DFT results

| formula | system | method | remark | Hf 4f7/2 binding energy (referenced to the vacuum level of the adsorbate-free surface, calibrated to one measured line) [eV] |
|---|---|---|---|---|
| bare monoclinic HfO2(001) | surface Hf atom (bonded to 7 O; 1.2 Å below the adsorbate-free surface's top heavy atom) beside reacted F2 (split into 2 × F (on Hf)), coverage 0.95 per nm² | PBEsol ΔSCF on r²SCAN+rVV10 geometries | its lab check passed, but had no case like this; the surface is metastable, as it has a lower form; its calibration, in a metal, may not carry over; other products may be lower; less sure for a transition metal in a compound | 21.65 |